Computed values

Crystal; Symmetry; Method; Transverse speed of sound in a polycrystal [km/s]; Elastic Debye temperature [K]
BaPbTiNbO6; I4/mmm; MACE-MPA-0 (machine-learned potential); 3.257; 453.5
Ni2BiSbO8; Imm2; CHGNet 0.3.0 (machine-learned potential); 2.221; 328.0
Al6B2N2AsP5; P1; PET-OMat-S (machine-learned potential); 4.523; 592.5
FeCo4NiPd2; Cm; EAM (force field); 2.393; 347.2